Simulation summary

Within LAK on r2SCAN+rVV10 geometries, 2H-MoS₂ (space group P63/mmc) with Br replacing 2.08% of the S atoms (7.7×10²⁰ cm⁻³) (bulk layered, fixed cell of the undoped crystal (r2SCAN+rVV10), periodic neutral dopants, 3m site, SOC excluded) (remark: not checked against measurements) is found to have a calculated Eg (undoped host) of 1.080 eV. Sb-doped MgZnO₂ (Pmc2₁), 6.25% Sb_Zn, 1.3×10²¹ cm⁻³ (ordered alloy, periodic neutral dopants, undoped r2SCAN lattice, site symmetry m, no SOC) was studied in TASK on r2SCAN geometries (remark: not checked against measurements), where its calculated Eg (undoped host) equals 3.779 eV. Within LAK on r2SCAN geometries, Zn₂SnO₄ (P₄₁₂₂) with 12.5% Ti substitution for Sn (1.5×10²¹ cm⁻³) (periodically doped with neutral impurities, r2SCAN cell parameters from before doping, excluding SOC) (remark: not checked against measurements) is found to have a calculated Eg (undoped host) of 2.263 eV. Within LAK on r2SCAN geometries, In₂O₃ in the Ia-3 structure with 1.56% substitution of In by Hf (4.8×10²⁰ cm⁻³) (ordered neutral dopants, site CN = 6 (O neighbors), undoped-host lattice (r2SCAN), site sym. 2, w/o SOC) (remark: not checked against measurements) is found to have a calculated Eg (undoped host) of 1.917 eV. Within DFT (r2SCAN), ZnO (P63mc) at a doping level of 2.6×10²¹ cm⁻³ (6.25% substitution of Zn by Ti) (periodic array of neutral dopants, undoped r2SCAN lattice, site symmetry m, no SOC) (remark: not checked against measurements) is found to have a calculated Eg (undoped host) of 1.232 eV. Within LAK on r2SCAN geometries, GaAlAs2 (P-4m2) with Zn on 12.5% of the Ga sites (1.4×10²¹ cm⁻³) (ordered alloy, periodic array of neutral dopants, at the undoped r2SCAN lattice, no spin-orbit coupling) (remark: not checked against measurements) is found to have a calculated Eg (undoped host) of 1.808 eV. Sn-doped MgZnO₂ (Pmc2₁), 12.5% Sn_Zn, 2.6×10²¹ cm⁻³ (ordered alloy supercell, periodic charge-neutral doping, pristine r2SCAN lattice constants, SOC not included) was studied in HSE06 on r2SCAN geometries (remark: not checked against measurements), where its calculated Eg (undoped host) equals 3.845 eV. Within TASK on r2SCAN+rVV10 geometries, 2H-MoTe2 (P63/mmc) with Br on 2.08% of the Te sites (5.4×10²⁰ cm⁻³) (bulk layered crystal, periodic array of neutral dopants, at the undoped r2SCAN+rVV10 lattice, site symmetry m, no spin-orbit coupling) (remark: not checked against measurements) is found to have a calculated Eg (undoped host) of 1.085 eV.